DFT results

When Pd5Ni4 [Immm] (+2% uniaxial strain along [100]) is calculated with MEAM (force field), the atomic volume is 13 Å³ per atom.
We ran optB88-vdW on Hf2PdN [Cmcm] and found that its near-Fermi-level density of states (DOS, window half-width ≈ 0.2 eV) is 0.659 states/eV per atom.